Calculated properties

crystal; method; remark; undoped Seebeck coefficient with scattering by density of states (300 K) [μV/K]; undoped Seebeck coefficient with scattering by density of states (600 K) [μV/K]; undoped Seebeck coefficient with scattering by density of states (900 K) [μV/K]
CsCl-type GaRh; r²SCAN+SOC; The undoped crystal's own electrons and holes change the coefficient by 10 μV/K or more up to 10²¹ per cm³ at 300 K, up to 10²¹ at 600 K and up to 10²¹ at 900 K, and the second set's often at heavier doping and lower temperature too. Those values, of which some even have their sign reversed, hang on the overlap, and on giving electrons and holes the same relaxation time. HSE06 gives these bands no gap; 13; 26; 33